{"compound": "K2TaNbO6", "space_group": "Imm2", "system": "neutral O vacancy (site 2 of 3), 30-atom cell, from the pure elements", "method": "TM", "remark": "doubtful: it includes the strain energy of another functional's geometry", "E_form [eV]": 6.02}
{"compound": "TaW2Mo", "space_group": "Imm2", "system": "neutral molybdenum vacancy (V(Mo)), relative to the pure elements, supercell of 36 atoms", "method": "HSE06", "remark": "doubtful: it includes the strain energy of another functional's geometry", "E_form [eV]": 4.84}
{"compound": "Ga3AlP2As2", "space_group": "Fmm2", "system": "neutral arsenic vacancy (V(As)), relative to the pure elements, supercell of 32 atoms", "method": "SCAN", "remark": "doubtful: it includes the strain energy of another functional's geometry", "E_form [eV]": 3.67}
{"compound": "KAs", "space_group": "P212121", "system": "neutral potassium vacancy (V(K)) (5-fold site), potassium-rich, 32 atoms/cell", "method": "r2SCAN", "E_form [eV]": 1.66}
{"compound": "La2AuGa7", "space_group": "P-4m2", "system": "neutral helium interstitial (He(i)), relative to the pure elements, supercell of 30 atoms", "method": "PET-OMAD-S (machine-learned potential)", "E_form [eV]": 1.46}
{"compound": "SrPdRhGe2", "space_group": "I-4m2", "system": "neutral germanium-on-palladium antisite (Ge(Pd)), relative to the pure elements, supercell of 25 atoms", "method": "LDA", "remark": "doubtful: it includes the strain energy of another functional's geometry", "E_form [eV]": 1.22}
{"compound": "Fr2PdH6", "space_group": "Fm-3m", "system": "neutral hydrogen self-interstitial (H(i)), relative to the pure elements, supercell of 36 atoms", "method": "r²SCAN+D3(BJ)", "E_form [eV]": 2.09}
{"compound": "Mg3AlB8", "space_group": "P6/mmm", "system": "neutral B-on-Al antisite, 48-atom cell, from the pure elements", "method": "SOGGA", "E_form [eV]": 3.16}
{"compound": "NiCO5", "space_group": "P1", "system": "neutral O interstitial, 35-atom cell, from the pure elements", "method": "r2SCAN", "remark": "doubtful: it includes the strain energy of another functional's geometry", "E_form [eV]": 1.50}
{"compound": "ScAsS", "space_group": "P4/nmm", "system": "neutral scandium vacancy (V(Sc)), relative to the pure elements, supercell of 48 atoms", "method": "SevenNet-0 (machine-learned potential)", "E_form [eV]": 4.34}
{"compound": "PdTe", "space_group": "R-3m", "system": "neutral H interstitial, 28-atom cell, Te-rich", "method": "mBEEF", "remark": "doubtful: it includes the strain energy of another functional's geometry", "E_form [eV]": 1.32}
{"compound": "Ba4SrCa3", "space_group": "P4/mmm", "system": "neutral Sr interstitial, 32-atom cell, from the pure elements", "method": "PBEsol", "E_form [eV]": 1.33}
{"compound": "Mg2Pd5Au5", "space_group": "C2/m", "system": "neutral magnesium vacancy (V(Mg)), relative to the pure elements, supercell of 36 atoms", "method": "r2SCAN", "E_form [eV]": 2.76}
{"compound": "Ca2AgIn5", "space_group": "I4/mmm", "system": "neutral indium vacancy (V(In)) (next to 4 Ca and 8 In), relative to the pure elements, supercell of 32 atoms", "method": "HSE06", "remark": "doubtful: it includes the strain energy of another functional's geometry", "E_form [eV]": 0.84}
{"compound": "Cd6STe5", "space_group": "P3m1", "system": "neutral F interstitial, 36-atom cell, from the pure elements", "method": "PBEsol", "E_form [eV]": -1.94}
{"compound": "SrAu4Sb", "space_group": "F-43m", "system": "neutral boron interstitial (B(i)), relative to the pure elements, supercell of 24 atoms", "method": "HSE06", "remark": "doubtful: it includes the strain energy of another functional's geometry", "E_form [eV]": 1.64}
{"compound": "Hf2V3Fe", "space_group": "R-3m", "system": "neutral hafnium-on-iron antisite (Hf(Fe)), relative to the pure elements, supercell of 24 atoms", "method": "r2SCAN", "E_form [eV]": 1.82}
{"compound": "AA-stacked graphite (carbon)", "system": "neutral lattice vacancy (V(C)), relative to the pure elements, supercell of 72 atoms", "method": "LDA", "remark": "doubtful: it includes the strain energy of another functional's geometry", "E_form [eV]": 8.38, "experiment": "C (graphite, P63/mmc): vacancy formation energy = 7 eV (experimental estimate)"}
{"compound": "CsPbIrH6", "space_group": "P3m1", "system": "neutral cesium vacancy (V(Cs)), relative to the pure elements, supercell of 72 atoms", "method": "AM05", "remark": "doubtful: it includes the strain energy of another functional's geometry", "E_form [eV]": 2.54}
{"compound": "Mg9In2Al", "space_group": "P4/mmm", "system": "neutral Mg-on-In antisite, 48-atom cell, from the pure elements", "method": "r2SCAN", "E_form [eV]": 0.55}
{"compound": "RhAl6Ge2", "space_group": "P31m", "system": "neutral germanium vacancy (V(Ge)), relative to the pure elements, supercell of 54 atoms", "method": "PET-OMat-S (machine-learned potential)", "E_form [eV]": 0.89}
{"compound": "AgCu4Al3", "space_group": "Pmma", "system": "neutral aluminum-on-silver antisite (Al(Ag)), relative to the pure elements, supercell of 32 atoms", "method": "LDA", "remark": "doubtful: it includes the strain energy of another functional's geometry", "E_form [eV]": -0.20}
{"compound": "HInO2", "space_group": "P213", "system": "neutral hydrogen vacancy (V(H)), relative to the pure elements, supercell of 64 atoms", "method": "r2SCAN", "E_form [eV]": 2.62}
{"compound": "MgPbSn2Te4", "space_group": "P2/m", "system": "neutral lead-on-tellurium antisite (Pb(Te)) (next to 1 Mg, 2 Pb and 3 Sn), relative to the pure elements, supercell of 32 atoms", "method": "PBEsol", "E_form [eV]": 1.72}
{"compound": "LaIr2Ga2", "space_group": "I4/mmm", "system": "neutral lanthanum-on-gallium antisite (La(Ga)), relative to the pure elements, supercell of 25 atoms", "method": "PBEsol", "E_form [eV]": 2.13}
{"compound": "Ba3Sc2NbO9", "space_group": "P-3m1", "system": "neutral barium vacancy (V(Ba)) (site 2 of 2), relative to the pure elements, supercell of 30 atoms", "method": "r2SCAN", "E_form [eV]": 10.19}
{"compound": "Y2Ni3IrGe4", "space_group": "P-4m2", "system": "neutral germanium-on-nickel antisite (Ge(Ni)) (4-fold site), relative to the pure elements, supercell of 30 atoms", "method": "PBEsol", "E_form [eV]": 1.18}
{"compound": "Ba3Ti2MnO9", "space_group": "P-3m1", "system": "neutral oxygen self-interstitial (O(i)), relative to the pure elements, supercell of 45 atoms", "method": "PBEsol", "E_form [eV]": 2.05}
{"compound": "Nb5GaSn2", "space_group": "C2/c", "system": "neutral Nb vacancy (15-fold site), 32-atom cell, from the pure elements", "method": "HSE06", "remark": "doubtful: it includes the strain energy of another functional's geometry", "E_form [eV]": 2.49}
{"compound": "Ta3Mo", "space_group": "P-1", "system": "neutral molybdenum vacancy (V(Mo)), tantalum-rich, 32 atoms/cell", "method": "AM05", "remark": "doubtful: it includes the strain energy of another functional's geometry", "E_form [eV]": 3.95}
{"compound": "Ta5W2VC8", "space_group": "Cm", "system": "neutral carbon vacancy (Vac(C)) (next to 2 Ta, 2 V and 2 W), relative to the pure elements, supercell of 48 atoms", "method": "PBEsol", "E_form [eV]": -0.24}
{"compound": "Hf3Zr3CN3", "space_group": "P1", "system": "neutral hafnium-on-zirconium antisite (Hf(Zr)) (next to 2 C and 4 N), relative to the pure elements, supercell of 30 atoms", "method": "PET-OMAD-S (machine-learned potential)", "E_form [eV]": 0.11}